First-principles data

## bare Al(111), ordered monolayer of the phosphonic acid C6H7O3P (R-PO(OH)2 → RPO3H* + ½ H2, R = phenyl), 4.84 molecules per nm², 2 per cell
optB88-vdW on rev-vdW-DF2 geometries results
remark: not checked against measurements; noisy by about 0.05 eV
work function of the surface without the monolayer: 4.23 eV

## pristine Ti(0001), ordered monolayer of the phosphonic acid C8H19O3P (R-PO(OH)2 → RPO3H* + ½ H2, R = octyl), 4.49 molecules per nm², 1 per cell
optB88-vdW on rev-vdW-DF2 geometries results
remark: not checked against measurements; r2SCAN+rVV10's magnetism here may be an artefact; noisy by about 0.05 eV
work function of the surface without the monolayer: 4.58 eV

## uncoated W2N(001) in the tetragonal β-Mo2N structure type, ordered monolayer of the phosphonic acid C8H19O3P (R-PO(OH)2 → RPO3H* + ½ H2, R = octyl), 3.64 molecules per nm², 2 per cell
BEEF-vdW on rev-vdW-DF2 geometries results
remark: not checked against measurements
work function of the surface without the monolayer: 4.18 eV

## pristine Rh(111), ordered monolayer of the carboxylic acid C9H18O2 (R-COOH → RCOO* + ½ H2, R = octyl), 4.02 molecules per nm², 1 per cell
optB88-vdW on rev-vdW-DF2 geometries results
remark: not checked against measurements; noisy by about 0.05 eV
work function of the surface without the monolayer: 5.45 eV